crystal, symmetry, system, functional, remark, result
intermetallic Co₃Ga, Cmcm, without spin polarization, LDA, -, density of states within about 0.2 eV of the Fermi level 2.072 states/eV per atom; energy relative to the ferromagnetic start 72.87 meV per Co atom
yttrium rhodium carbide YRhC, P4₂/mmc, -, PBEsol+SOC, -, density of states within about 0.2 eV of the Fermi level 0.499 states/eV per atom
Cr₄C₃O, Cmmm, -, optPBE-vdW, -, density of states within about 0.2 eV of the Fermi level 0.972 states/eV per atom; spin polarisation near the Fermi level 54.57 %; largest spin moment on one atom 2.219 μB
intermetallic TaPd₇, C2/m, -, HSE, -, density of states within about 0.2 eV of the Fermi level 0.348 states/eV per atom
palladium gold fluoride PdAu₂F₅, C2/m, -, r²SCAN, "doubtful: the average over energy may be far from the value at the Fermi level itself, and can even change the other way", density of states within about 0.2 eV of the Fermi level 0.334 states/eV per atom
intermetallic TaVCo₂, P2₁/m, at a pressure of 12 GPa, SCAN+rVV10, -, density of states within about 0.2 eV of the Fermi level 0.761 states/eV per atom
MgSnSSe, P2/m, at a pressure of 9 GPa, GGA-PBEsol, -, density of states within about 0.2 eV of the Fermi level 0.081 states/eV per atom
Zn3PdGa2Al3, P-62m, -, HSE, doubtful, density of states within about 0.2 eV of the Fermi level 0.288 states/eV per atom